We ran SevenNet-l3i5 (machine-learned potential) on Mn3Fe7Co2Pd2 [P4mm, #99] and found that its shear modulus (Hill average) is 76.76 GPa, its Young's modulus (Hill average) is 208.7 GPa, its elastic constant C11 is 330.0 GPa, its elastic constant C12 is 156.6 GPa, its elastic constant C13 is 233.6 GPa and its elastic constant C33 is 374.1 GPa.

We ran DFT-LDA on Ga3P2As [Immm, #71] (remark: doubtful: it includes the strain energy of another functional's geometry) and found that its formation energy is -0.06 eV/atom.

When MgP2O6 [P-31m] (on the lattice of MgAs2O6) is calculated with MACE-MPA-0 (machine-learned potential), the bulk modulus is 68 GPa.

We ran HSE06+D3(BJ) on C4H4TlI3N2 [P-1, #2] and found that its theoretical smallest direct gap is 2.878 eV and its hole mass (harmonic mean over directions) is 2.614 m_e.

When C2Si5 [R3m] is calculated with DFT (r2SCAN), the density of states within about 0.4 eV of the Fermi level is 0.246 states/eV per atom.

We ran MVS on Hf2W7 [P-3m1, #164] ((0001) plane strained biaxially by -3%) and found that its density of states within about 0.2 eV of the Fermi level is 0.643 states/eV per atom.

When Mg2PtAl [P63/mmc] is calculated with DFT (r2SCAN), the formation energy is -0.76 eV/atom.

When TaCo2 [I4/mmm, #139] is calculated with DFT (r2SCAN) (remark: doubtful: the cell is unstable against strain in DFT), the shear modulus (Hill average) is 94.81 GPa, the Young's modulus (Hill average) is 247.2 GPa, the Poisson's ratio (Hill average) is 0.304, the longitudinal speed of sound in a polycrystal is 5.200 km/s, the transverse speed of sound in a polycrystal is 2.760 km/s and the elastic Debye temperature is 387.7 K.

When Cs2ZnSi [Cmcm] is calculated with DFT (PBEsol), the formation energy is -0.02 eV/atom.

When K2ZrTiO6 [Cm] (+0.8% uniaxial strain along [100]) is calculated with DFT (PBEsol), the mean electron effective mass is 1.40 m_e.

We ran DFT (r2SCAN) on CsSnH [P2_1/m, #11] and found that its transverse speed of sound in a polycrystal is 1.141 km/s and its elastic Debye temperature is 117.1 K.

We ran MACE-MPA-0 (machine-learned potential) on Y4Si5Ge [C2/m] (-0.5% uniaxial strain along [001]) and found that its volume is 20.3 Å³/atom.

When monoclinic disilver carbonate (under uniaxial strain of +2% in the [001] direction, other dimensions fixed) is calculated with DFT (PBEsol) (remark: doubtful: it relaxed to a cell whose proportions differ from the given one's by over 8%), the hole mass (harmonic mean over directions) is 1.099 m_e, the energy relative to the unstrained cell is 1.385 meV/atom and the uniaxial stress, positive in tension is 2.188 GPa.

When Co2Ni12CuAg [Cmmm, #65] is calculated with DFT (r2SCAN), the volume is 11.1 Å³/atom.

We ran DFT (PBEsol) on ordered TiSi0.5Ge0.5 [Pmmm, #47] and found that its formation energy is -0.56 eV/atom.

When AgH4C2N3O2 [P2_1/c, #14] is calculated with evGW0@r2SCAN, the theoretical band gap is 4.90 eV.